Simulation summary

## tetragonal K₂MgV₂O₇ (P-42₁m), temperature: 300
Boltzmann equation in PET-MAD, on a structure that the potential relaxed and DFT didn't results
relative coherence contribution to the lattice thermal conductivity at 300 K (BTE, machine-learned potential): 44.54 %
fraction of the scattering of heat-carrying phonons arising from four-phonon (4ph) processes at 300 K in a Boltzmann transport calculation with a machine learning interatomic potential (MLIP): 20.4 %
phonon MFP at 50% of cumulative κL at 300 K from the Boltzmann transport equation with an MLIP: 1.9 nm
BTE-calculated a-axis lattice thermal conductivity κL at T = 300 K using a machine learning potential (MLP): 1.26 W/m·K
κ_lat along the b axis at 300 K from the phonon Boltzmann equation with a machine-learned potential: 1.26 W/m·K
c-axis κ_lat at 300 K from Boltzmann transport with a machine-learned force field: 0.59 W/m·K